First-principles data

Task: estimate the LDA on r²SCAN geometries result for the (111) ISF in cubic CdTe (cadmium telluride) (space group F-43m, no. 216) (2% in-plane biaxial tension (strain)).
Answer: step in an electron's potential energy across the fault (going towards the cation face) 0.019 eV

Task: estimate the rev-vdW-DF2 on r²SCAN+rVV10 geometries result for the reaction Zr-O + H2O → Zr-OH + H-O of one molecule with one Zr-O bond in amorphous Zr2Al2O7 (at one 2.28 Å bond picked as typical, with the attacked Zr bonded to 8 O, and the leaving O to 2 Al and 2 Zr at angles of 99°, 102° and 135° to the bond) (remark: the same calculation in r2SCAN+rVV10 missed its lab check on reaction energies; a learned potential made the glass; other bonds change too; the search is unsure in glasses with a metal; the attacked bond doesn't fully break).
Answer: reaction energy (from the free gas and the empty glass, negative if favourable) 1.77 eV